[r²SCAN] amorphous InGaZnO_x (In/Ga/Zn molar ratio 1/4/1), O atom (bonded to 1 In, 1 Ga and 1 Zn; 3.89 Å from the defect) at an O vacancy holding one H (charge -1; as H on metal; the missing O was bonded to 1 In, 1 Ga and 2 Zn; nearest metals Zn at 1.9 Å, Zn at 2.0 Å, Ga at 2.2 Å, In at 2.2 Å and Ga at 3.4 Å) (remark: such values missed their lab check; a learned potential made the glass; metals trap two of the electrons, and in HSE06 such forms are almost never as stable as charge +1; includes a lasting rearrangement of the glass): C_Q(¹⁷O) = 5.63 MHz, EFG asymmetry parameter η = 0.41
[r²SCAN] amorphous In-Ga-O with In:Ga = 1:5, O atom (bonded to 1 In and 2 Ga; 3.22 Å from the defect) at an O vacancy (charge +2; the missing O was bonded to 3 Ga; nearest metals Ga at 1.8 Å, Ga at 2.3 Å, Ga at 2.4 Å, Ga at 2.5 Å and In at 3.5 Å) (remark: such values missed their lab check; a learned potential made the glass): C_Q(¹⁷O) = 5.84 MHz, EFG asymmetry parameter η = 0.13
[r²SCAN] amorphous InGaZnO_x (In/Ga/Zn molar ratio 2/3/1), O atom (bonded to 3 Ga; 2.97 Å from the defect) at an O vacancy (charge 0; the missing O was bonded to 2 In and 2 Ga; nearest metals Ga at 1.6 Å, In at 2.0 Å, In at 2.2 Å, Ga at 2.2 Å and Zn at 3.5 Å) (remark: such values missed their lab check; a learned potential made the glass): C_Q(¹⁷O) = 4.62 MHz, EFG asymmetry parameter η = 0.81
[r²SCAN] amorphous In-Ga-Zn oxide (In:Ga:Zn = 3:1:1), O atom (bonded to 1 In and 2 Ga; 3.56 Å from the defect) at interstitial H (charge -1; as H on metal; nearest metals Zn at 1.6 Å, Ga at 1.8 Å, In at 3.1 Å, In at 3.3 Å and In at 3.3 Å) (remark: such values missed their lab check; a learned potential made the glass; usually not the lowest form at this charge): C_Q(¹⁷O) = 3.53 MHz, EFG asymmetry parameter η = 0.37
[LAK on r2SCAN geometries] amorphous InGaZnO_x (In/Ga/Zn molar ratio 1/3/6), O atom (bonded to 1 In and 3 Zn; 3.69 Å from the defect) at an O vacancy holding two H (charge 0; as two H on metals; the missing O was bonded to 1 Ga and 3 Zn; nearest metals Ga at 1.6 Å, Zn at 2.1 Å, Zn at 2.2 Å, Zn at 2.7 Å and Zn at 3.4 Å) (remark: such values missed their lab check; a learned potential made the glass): C_Q(¹⁷O) = -2.75 MHz
[r²SCAN] amorphous Ga-Zn-O with Ga:Zn = 2:1, O atom (bonded to 2 Ga and 1 Zn; 2.70 Å from the defect) at an O vacancy with one H 4.1 Å away (charge -1; as H on metal; the missing O was bonded to 2 Ga and 1 Zn; the metals nearest to the vacant site are Zn at 1.3 Å, Ga at 1.4 Å, Ga at 2.5 Å, Ga at 3.3 Å and Ga at 3.7 Å) (remark: such values missed their lab check; a learned potential made the glass; metals trap two of the electrons; includes a lasting rearrangement of the glass): C_Q(¹⁷O) = 4.85 MHz, EFG asymmetry parameter η = 0.61
[HSE06 on r2SCAN geometries] amorphous In-Zn-O with In:Zn = 5:1, O atom (bonded to 1 In and 2 Zn; 3.57 Å from the defect) at an O vacancy (charge +2; the missing O was bonded to 3 In and 1 Zn; nearest metals Zn at 2.1 Å, In at 2.4 Å, In at 2.5 Å, In at 2.6 Å and In at 3.1 Å) (remark: such values missed their lab check; a learned potential made the glass): C_Q(¹⁷O) = -3.62 MHz
[HSE06 on r2SCAN geometries] amorphous In-Zn-O with In:Zn = 2:1, O atom (bonded to 3 In and 1 Zn; 3.28 Å from the defect) at interstitial H (charge -1; as H on metal; nearest metals In at 1.8 Å, In at 1.9 Å, Zn at 2.9 Å, In at 3.0 Å and In at 3.2 Å) (remark: such values missed their lab check; a learned potential made the glass; usually not the lowest form at this charge): C_Q(¹⁷O) = 2.87 MHz
[LAK on r2SCAN geometries] amorphous InGaZnO_x (In/Ga/Zn molar ratio 3/2/1), O atom (bonded to 2 Ga and 1 Zn; 3.37 Å from the defect) at an O vacancy holding one H (charge -1; as H on metal; the missing O was bonded to 1 In, 2 Ga and 1 Zn; nearest metals Ga at 1.8 Å, In at 1.9 Å, Ga at 2.3 Å, Zn at 2.3 Å and Ga at 3.5 Å) (remark: such values missed their lab check; a learned potential made the glass; metals trap two of the electrons, and in HSE06 such forms are almost never as stable as charge +1): C_Q(¹⁷O) = 4.28 MHz
[r²SCAN] amorphous In-Ga oxide (In:Ga = 1:2), O atom (bonded to 1 In and 2 Ga; 3.96 Å from the defect) at an O vacancy holding one H (charge +1; as H on metal; the missing O was bonded to 2 In and 2 Ga; nearest metals Ga at 1.9 Å, In at 2.1 Å, In at 2.3 Å, Ga at 2.5 Å and Ga at 3.7 Å) (remark: such values missed their lab check; a learned potential made the glass; the structure isn't a minimum in HSE06): C_Q(¹⁷O) = 4.13 MHz, EFG asymmetry parameter η = 0.40
[LAK on r2SCAN geometries] amorphous Ga-Zn-O with Ga:Zn = 5:1, O atom (bonded to 3 Ga; 3.06 Å from the defect) at an O vacancy with one H 2.4 Å away (charge -1; as H on metal; the missing O was bonded to 2 Ga and 1 Zn; the metals nearest to the vacant site are Ga at 1.5 Å, Zn at 1.7 Å, Ga at 2.1 Å, Ga at 2.6 Å and Ga at 2.9 Å) (remark: such values missed their lab check; a learned potential made the glass; metals trap two of the electrons): C_Q(¹⁷O) = 5.26 MHz
[LAK on r2SCAN geometries] amorphous In-Ga oxide (In:Ga = 2:1), O atom (bonded to 2 In and 1 Ga at 1.90 to 2.11 Å), defect-free, quenched sample 6 (remark: such values missed their lab check; a learned potential made the glass): C_Q(¹⁷O) = 3.54 MHz